DFT (r2SCAN) predicts that Ca₃HfO₅ [Pmma] (nonmagnetic calculation) has an atomic volume of 14.8 Å³ per atom.
r²SCAN+rVV10 predicts that NiAuTe [Cm] has a formation energy per atom of -0.09 eV/atom.
DFT (r2SCAN) predicts that Ta₂Mo₂C₃ [R3̄m] has a formation energy per atom of -0.43 eV/atom.
DFT (r2SCAN) gives L12 TiPd₃ a total magnetic moment per atom of 0.00 Bohr magnetons per atom.
r²SCAN+rVV10 gives a Be₄As₂S(102) slab [P4̄m2] a surface energy σ of 0.71 J/m^2.
DFT (r2SCAN) predicts that TmB18C3 [C2/c] (remark: 4f moments left out) has a total magnetic moment per atom of 0.00 Bohr magnetons per atom.
r²SCAN+DMFT at 600 K with a fixed double counting, paramagnetic predicts that Mn₈CuAl₃B₈ [P2/m] (double counting: fixed, bands: r2scan, kelvin: 600) has a DMFT gap in the paramagnetic phase of 0.0 eV, a largest long-lived local moment of the paramagnet along a single axis from dynamical mean-field theory of 0.43 Bohr magnetons and a largest equal-time local moment ⟨m_z²⟩^(1/2) from dynamical mean-field theory (DMFT) of 1.92 Bohr magnetons.
DFT (r2SCAN) predicts that CaLa₃Mg₅ [P3̄m1] has a total magnetic moment per atom of 0.00 Bohr magnetons per atom.
r²SCAN+U gives Cu₂FeAlO₄ [P3̄m1] a shear modulus of 63 GPa and a Young's modulus (Y) of 169 GPa.
DFT (r2SCAN) gives Ti₆Cr₆SnGe₅ [P6̄2m] an atomic volume of 15.7 Å³ per atom.
r²SCAN+rVV10 predicts that V₆Rh₇Bi₇ [P1] has a total magnetic moment per atom of 0.00 Bohr magnetons per atom.
DFT (r2SCAN) gives Sr2Mo2O5 [Pbam] (remark: the magnetic order is undecided) a total magnetic moment per atom of 0.05 Bohr magnetons per atom.